Compound, Symmetry, Case, Functional, Remark, "Lowest principal value of the elastic dipole (positive if it expands the crystal) (charge +3, Fermi level at the valence band top) [eV]", "Middle principal value of the elastic dipole (positive if it expands the crystal) (charge +3, Fermi level at the valence band top) [eV]", "Highest principal value of the elastic dipole (positive if it expands the crystal) (charge +3, Fermi level at the valence band top) [eV]"
monoclinic hafnium dioxide, "P2_1/c, No. 14", "Y_Hf-S_O, in its lowest form at each charge", HSE06 hybrid DFT, not checked against measurements, 16.1, 22.1, 30.4